Simulation summary

## CdSiP2 chalcopyrite
PBEsol results
ΔEf: -0.2 eV atom⁻¹
experimental value: formation enthalpy -108.8 kJ/mol

## BaCdBiH (P3m1)
r²SCAN results
calculated minimum direct band gap: 0.664 eV

## TiRhBi (F-43m)
vdW-DF results
lowest zone-centre optic mode frequency (negative when imaginary): 169.2 cm-1

## BeCuAgGeTe4 (I-4)
MACE-MPA-0 (machine-learned potential) results
Hill shear modulus: 15.82 GPa
VRH-averaged elastic modulus E: 42.38 GPa
highest Gamma-point phonon wavenumber of the calculated cell: 435.8 cm-1
excess enthalpy over a mechanical mixture of I-42m BeCu2GeTe4 and I-42m BeAg2GeTe4: 5.664 meV atom⁻¹
Poisson's ratio from the Hill-averaged bulk and shear moduli: 0.340
polycrystalline longitudinal elastic wave velocity vl: 3.394 km/s